Calculated properties

crystal & space group & system & method & remark & surface energy [J/m2] \\
\hline
Pd$_7$Pt$_2$ (11$\bar{2}$0) surface & P$\bar{3}$1m & 4.8 Å film & EAM (force field) & - & 1.88 \\
NaLi2AsO4 & Pmn21 & (110) surface, 8.4 Å film & r²SCAN & - & 0.52 \\
WMoAl2N4 & P3m1 & (11-20) surface, 6.0 Å film & HISS & doubtful: it includes the strain energy of another functional's geometry & 1.50 \\
K$_3$BAs$_2$ (110) surface & C2/c & 12.6 Å film & r²SCAN+D3(BJ)-ATM+SOC & doubtful: it includes the strain energy of another functional's geometry & 0.32 \\
RhHf$_5$Sb$_2$ (101) surface & I4/mcm & 4.9 Å film & PET-MAD-S 1.6 (machine-learned potential) & - & 1.48 \\
Pb3SSe2 & C2/c & (010) surface, 6.4 Å film & GGA-PBEsol & - & 0.61 \\
Zn$_4$Mg$_5$ (100) surface & I4/mmm & 17.5 Å film & HSEsol & doubtful: it includes the strain energy of another functional's geometry & 0.82 \\
CrSi2-type TaGe$_2$ (0001) surface & - & 4.5 Å film & r²SCAN & - & 1.70 \\
ZrHf$_2$C$_2$N (11$\bar{2}$0) surface & P3m1 & 9.8 Å film & MS-B86bl & doubtful: it includes the strain energy of another functional's geometry & 3.33 \\
Zn$_2$BeSTe$_2$ (10$\bar{1}$0) surface & P6$_3$mc & 6.9 Å film & SOGGA & - & 0.31 \\
Al$_4$Pd$_5$Ta (110) surface & P4/mmm & 4.2 Å film & optPBE-vdW & doubtful: it includes the strain energy of another functional's geometry & 1.46 \\
Nb$_2$ScB$_6$ (10$\bar{1}$0) surface & P6/mmm & 4.6 Å film & HSE06 & doubtful: it includes the strain energy of another functional's geometry & 4.09 \\